According to PET-OMat-S (machine-learned potential), tetragonal SiGe (#119) has an enthalpy of formation of 0.02 eV per atom. At the PBE+D3(BJ) level, rhombohedral Al₄PAs₃ (#160) (remark: doubtful: it includes the strain energy of another functional's geometry) shows an enthalpy of formation of -0.45 eV per atom. According to SevenNet-l3i5 (machine-learned potential), rhombohedral Ag₅As (#155) has an enthalpy of formation of 0.06 eV per atom. At the PBEsol+D3 level, monoclinic Ga₄B₂N₃As₃ (#8) (remark: doubtful: it includes the strain energy of another functional's geometry) shows an enthalpy of formation of -0.01 eV per atom. According to rev-vdW-DF2, orthorhombic AlSc₃B₂N₆ (#38) has an enthalpy of formation of -0.83 eV per atom. At the PBE level, monoclinic AlGaIn₂N₄ (#8) shows an enthalpy of formation of -0.34 eV per atom. According to vdW-DF-cx, Cu2PF (P-4m2) (remark: doubtful: it relaxed to a cell whose proportions differ from the given one's by over 8%) has an enthalpy of formation of -0.42 eV per atom. At the SevenNet-l3i5 (machine-learned potential) level, rhombohedral SnHgCo₆ (#166) shows an enthalpy of formation of 0.24 eV per atom. According to r2SCAN, BaPbTi2O6 (Pmm2) has an enthalpy of formation of -3.00 eV per atom. According to PBEsol, NaTaSe3 (R3c) has an enthalpy of formation of -0.70 eV per atom. At the PBEsol level, orthorhombic Zn₄Cu₂AuPt (#47) shows an enthalpy of formation of -0.24 eV per atom. At the PBE+D3(BJ) level, trigonal VHfSSe₃ (#156) shows an enthalpy of formation of -1.06 eV per atom.